At the ωB97M-V/SMD//B3LYP-D4 level, the aq. reaction producing SiF$_{2}$(SiH$_{3}$)$_{2}$ + SiH$_{4}$ from HF + SiF(SiH$_{3}$)$_{3}$ (undissociated solutes at 1 mol L⁻¹ in pure water, no explicit solvent molecules) (remark: checked against only a few measurements; the continuum hydrates HF too weakly) shows a Gibbs energy of reaction at 25 °C of -130.2 kJ/mol and an electronic energy of reaction of -122.4 kJ/mol. At the LC-ωPBE-D3(BJ)/SMD//B3LYP-D4 level, the aq. reaction producing GeF$_{2}$(OH)(SiH$_{3}$) + SiH$_{4}$ from H$_{2}$O + GeF$_{2}$(SiH$_{3}$)$_{2}$ (undissociated solutes at 1 mol L⁻¹ in pure water, no explicit solvent molecules) (remark: checked against only a few measurements) shows a Gibbs energy of reaction at 25 °C of -32.5 kJ/mol.